{"formula": "wurtzite AlN", "sg": "P63mc", "case": "Ge on Al's site next to Ge on Al's site, charge 0, atom: Ge with 4 N at 1.81 to 1.89 Å, part of the defect", "xc": "PBEsol ΔSCF on r2SCAN geometries", "remark": "such values missed their lab check", "Ge 2p XPS chemical shift vs. Ge on the Al site (q = +1) [eV]": -0.75}
{"formula": "diamond-cubic Ge", "sg": "Fd-3m", "case": "Sb on Ge's site next to Si on Ge's site, at the measured lattice, charge +1, atom: Ge with 3 Ge at 2.44 to 2.45 Å and 1 Sb at 2.63 Å, 2.6 Å from the defect", "xc": "PBEsol ΔSCF on r2SCAN geometries", "remark": "such values missed their lab check; one k-point can split like atoms by about 0.3 eV", "Ge 2p core-level binding energy shift from the defect-free crystal [eV]": 0.40}
{"formula": "coherent epitaxial Si0.5Ge0.5 film on Si(001)", "case": "Ge atom (bonded to 1 Si at 2.41 Å and 2 Ge at 2.45 to 2.52 Å; 2.1 Å from the defect's centre; 6.2 Å into the Si0.5Ge0.5 from the interface) at a Si vacancy (charge -1; spin moment 1 μB; 4.9 Å into the Si0.5Ge0.5 from the interface) in a stack", "xc": "r2SCAN ΔSCF on HSE06 geometries", "remark": "atoms' shifts narrowly missed their lab check; one small model of the interface; the mean of any spin-split line", "Ge 2p chemical shift relative to the same atom in the absence of the defect [eV]": -0.76}
{"formula": "α-aluminum oxide", "case": "Ga–Ge complex (Ga(Al)–Ge(Al)), charge -1, atom: Ge with 6 O at 2.07 to 2.30 Å, part of the defect", "xc": "HSE06 ΔSCF on r2SCAN geometries", "remark": "such values missed their lab check", "Ge 2p XPS chemical shift vs. Ge on the Al site (q = +1) [eV]": -3.03}
{"formula": "cubic yttria", "case": "Ge–H complex (Ge(Y)–H(i)), charge +2, on the Y site with 6 O at 2.25 to 2.33 Å, atom: Ge with 4 O at 1.80 to 1.83 Å, part of the defect", "xc": "r2SCAN ΔSCF", "remark": "such values missed their lab check", "Ge 2p XPS chemical shift vs. Ge on the Y site (q = +1) [eV]": 0.28, "initial-state Ge 2p binding-energy shift with respect to the Ge_Y defect with charge +1 [eV]": 0.26, "final-state contribution to the Ge 2p core-level shift relative to Ge on the Y site in charge state +1 [eV]": 0.02}
{"formula": "GeO2/Ge(001) stack", "case": "Ge atom (bonded to 4 O at 1.65 to 1.81 Å; 1.7 Å from the defect's centre; 4.2 Å into the amorphous GeO2 from the interface) at an O dangling bond (backed by one Ge) (charge -1; 5.1 Å into the amorphous GeO2 from the interface) in a stack", "xc": "HSE06 ΔSCF", "remark": "atoms' shifts narrowly missed their lab check; one small model of the interface; includes this model's interface dipole", "ΔBE(Ge 2p) vs. the interior mean of defect-free Ge [eV]": 0.24}
{"formula": "monoclinic zirconium dioxide", "sg": "P21/c", "case": "Ga–Ge complex (Ga(Zr)–Ge(Zr)), charge -3, atom: Ge with 3 O at 1.94 to 2.02 Å, part of the defect", "xc": "HSE06 ΔSCF on r2SCAN geometries", "remark": "such values missed their lab check", "Ge 2p XPS chemical shift vs. Ge on the Zr site (q = 0) [eV]": -2.33}
{"formula": "Al2O3/Ge(001) stack", "case": "Ge atom (bonded to 1 N at 1.92 Å and 3 Ge at 2.47 to 2.58 Å; bonded to the added N; 1.8 Å into the Ge from the interface) at a Ge dangling bond (backed by three Ge) with N in place of the Ge (charge -1; spin moment 1 μB; 1.2 Å into the Ge from the interface) in a stack", "xc": "HSE06 ΔSCF", "remark": "atoms' shifts narrowly missed their lab check; one small model of the interface; the mean of any spin-split line", "ΔBE(Ge 2p) vs. the interior mean of defect-free Ge [eV]": -0.11}
{"formula": "4H-silicon carbide", "sg": "P63mc", "case": "F–Ge complex (F(C)–Ge(Si)), 4H polytype, charge +3, on the C site with 4 Si at 1.88 to 1.90 Å and the Si site with 4 C at 1.89 to 1.90 Å, atom: Ge with 3 C at 1.89 Å and 1 F at 2.36 Å, part of the defect", "xc": "HSE06 ΔSCF on r2SCAN geometries", "remark": "such values missed their lab check", "Ge 2p XPS chemical shift vs. Ge on the Si site (q = 0) [eV]": 2.15}